{"compound": "monoclinic hafnium dioxide", "system": "La–Si complex (La_{Hf}–Si_{Hf}), charge 0, spin 1/2, about C1 symmetry, nucleus: O with 1 O at 2.10 Å and 3 Hf at 2.11 to 2.17 Å, with the most spin", "method": "r²SCAN on HSE06 geometries", "remark": "a lower, rearranged state exists", "quadrupole coupling eQVzz/h of ¹⁷O [MHz]": -6.96, "net spin on the atom (in its Voronoi cell) [electrons]": 0.510}
{"compound": "α-Al2O3", "space_group": "R-3c", "system": "N on O's site next to Si on Al's site, charge -1, spin 1/2, about C1 symmetry, nucleus: O with 3 Al at 1.78 to 1.90 Å, 2.36 Å from the atom with the most spin", "method": "r²SCAN on HSE06 geometries", "remark": "this charge is never the stable one", "quadrupole coupling eQVzz/h of ¹⁷O [MHz]": 2.28, "net spin on the atom (in its Voronoi cell) [electrons]": 0.070}
{"compound": "monoclinic zirconium oxide", "system": "Cr incorporated on the Zr sublattice (Cr_{Zr}), charge +1, spin 1/2, about C1 symmetry, nucleus: O with 1 Cr at 1.62 Å and 2 Zr at 2.43 to 2.58 Å, 1.62 Å from the atom with the most spin", "method": "r²SCAN on HSE06 geometries", "quadrupole coupling eQVzz/h of ¹⁷O [MHz]": 0.90, "net spin on the atom (in its Voronoi cell) [electrons]": -0.136}
{"compound": "tetragonal hafnium(IV) silicate", "space_group": "I4_1/amd", "system": "Mn incorporated on the Hf sublattice (Mn_{Hf}), charge +1, spin 2, about Cs symmetry, nucleus: O with 1 Si at 1.64 Å, 1 Mn at 1.89 Å and 1 Hf at 2.19 Å, 1.89 Å from the atom with the most spin, mean of 2 alike", "method": "DFT-HSE06", "remark": "the ground state is unsure; the sign means little, as η is near 1", "quadrupole coupling eQVzz/h of ¹⁷O [MHz]": 5.73, "field-gradient asymmetry η": 0.90}
{"compound": "α-quartz silicon(IV) oxide", "space_group": "P3_221", "system": "Ge–Li complex (Ge_{Si}–Li_{i}), charge 0, spin 1/2, about C1 symmetry, nucleus: O with 1 Si at 1.60 Å and 1 Ge at 1.78 Å, 1.78 Å from the atom with the most spin", "method": "r²SCAN on HSE06 geometries", "remark": "this charge is never the stable one", "quadrupole coupling eQVzz/h of ¹⁷O [MHz]": -5.50, "net spin on the atom (in its Voronoi cell) [electrons]": 0.069}
{"compound": "hafnium zirconate", "space_group": "Pc", "system": "Y incorporated on the Zr sublattice (Y_{Zr}), polar orthorhombic phase, Hf and Zr in alternate (001) planes, charge +1, spin 1, about C1 symmetry, nucleus: O with 2 Hf at 2.06 to 2.34 Å, 1 Zr at 2.18 Å and 1 O at 2.34 Å, 2.93 Å from the atom with the most spin", "method": "r²SCAN on HSE06 geometries", "remark": "a lower, rearranged state exists", "quadrupole coupling eQVzz/h of ¹⁷O [MHz]": -4.88, "net spin on the atom (in its Voronoi cell) [electrons]": 0.340}